First-principles data

With r²SCAN+rVV10, we obtain for rhombohedral NpRb₂S₆Ta (space group R3̄m, #166) an occupation n_3p per S atom of 4.5 and an occupied S 3p band center relative to the valence band maximum of -2.37 eV.
With r²SCAN+U, we obtain for NiSeO4·H2O (space group C2/c) an occupation n_2p per O atom of 5.0 and an occupied O 2p band center relative to the valence band maximum of -3.13 eV.